First-principles data

At the ωB97M-V//r²SCAN+rVV10 with a CCSD(T) cluster correction level, the reaction O-AlMe(OiPr)* → O-AlHMe* + Me2C=O (β-hydride elimination; following O-H* + AlMe2(OiPr) → O-AlMe(OiPr)* + CH4; the grafted Al is bonded to one O and one OH of the surface) on α-cristobalite SiO2(101) with 4.9 single silanols per nm² (1.63 nm² cell) (remark: not checked against measurements) shows a net reaction energy to the desorbed, separated products of 2.76 eV, a reaction energy to the adsorbed products, before desorption of 1.94 eV and an energy of desorption of the gaseous product of 0.82 eV.
At the r2SCAN level, an O atom (bonded to 2 In and 2 Ga; 3.90 Å from the defect) at an O vacancy (charge +2; the missing O was bonded to 1 In, 2 Ga and 1 Zn; nearest metals Ga at 2.1 Å, In at 2.2 Å, Ga at 2.3 Å, Zn at 2.4 Å and Ga at 3.6 Å) in amorphous InGaZnO4 (cooled at 270 K/ps) (remark: such values missed their lab check; a learned potential made the glass) shows a ¹⁷O quadrupole coupling C_Q (eQV_zz/h) of 1.82 MHz and an electric field gradient asymmetry parameter of 0.68.